First-principles data

compound  symmetry  theory  remark  net spin moment [μB/atom]
Pt2NpGe2  No. 69  DFT (r2SCAN)  -  0.00
InZnFe6H2  No. 225  DFT (r2SCAN)  -  1.49
ZnIr2Ru2  No. 164  DFT (r2SCAN)  -  0.00
TiSbTe2  No. 164  r2SCAN+D4  -  0.00
SnBr2  Pmn21  r2SCAN+rVV10  -  0.00
Ti2ThN4  No. 59  DFT (r2SCAN)  -  0.00
Mn2ScB2  No. 139  DFT (r2SCAN)  -  0.00
ε-FeO2H  -  r2SCAN+U+rVV10  -  0.00
TlLiSe2  No. 164  r2SCAN+rVV10  -  0.00
CuMgGe  No. 129  DFT-PBE  -  0.00
SnNi3P6  No. 51  DFT (r2SCAN)  -  0.00
SnNb2B  No. 194  DFT (r2SCAN)  -  0.00
ZrScLiO4  No. 31  DFT (r2SCAN)  -  0.00
ReRuAlO6  No. 102  DFT (r2SCAN)  -  0.00
Li3Ga3B4O12  No. 220  DFT (r2SCAN)  -  0.00
WVKCl6  No. 149  r2SCAN+U+rVV10  -  0.00
Si7H10  No. 146  DFT (r2SCAN)  -  0.00
B2 AgSc  -  DFT (r2SCAN)  -  0.00
Ra2BaUO6  P21/c  DFT-PBEsol  -  0.00
MoV3C4  No. 221  DFT (r2SCAN)  -  0.00
VScN2Cl2  No. 11  DFT-PBE  -  0.00
CrLi3F6  No. 146  r2SCAN+U  the magnetic order is undecided  0.30
Be7Co3Si2  No. 139  DFT (r2SCAN)  -  0.00
ZnNa5SiP  No. 160  DFT (r2SCAN)  -  0.00